Simulation summary

crystal  system  method  shortest nonbonded distance from adsorbate H to surface In [Å]  largest change in C-H bond length on adsorption [Å]
CH$_4$-adsorbed hydroxylated bixbyite In$_2$O$_3$ (111) surface, 3.4 bridging OH groups/nm²  undissociated, 0.56 molecules/nm²  r²SCAN+rVV10  3.13  0.004